DFT results

According to PET-MAD-S 1.6 (machine-learned potential), YCu4Zn2 in #139 has a volume of 14 Å³/atom.

At the HISS level, a sheet of Ge2STe in Pmc21 (4 layers) shows a computed band gap of 0.8 eV.